DFT results

According to transition-state theory on rev-vdW-DF2//r2SCAN+rVV10, the reaction [C6H6N]* + RuCpEt(CO)2 → Et* + [C6H6N]Ru(C5H5)(CO)2 (RuCpEt(CO)2 = dicarbonyl(cyclopentadienyl)(ethyl)ruthenium) at a full inhibitor layer of aniline (bound by aniline → C6H6N* + ½ H2; 4.5 per nm²) on clean TiN(100) surface (1.78 nm² cell, gas at 10 Pa) (remark: not checked against measurements; from a constrained structure, not a true saddle; the final products' energy is unknown; with estimated vibrations) has a log10 of the net rate per site in s⁻¹, ignoring competing reactions (150 °C) of -73.9, a log10 of the net rate per site in s⁻¹, ignoring competing reactions (250 °C) of -60.2 and a log10 of the net rate per site in s⁻¹, ignoring competing reactions (350 °C) of -50.8.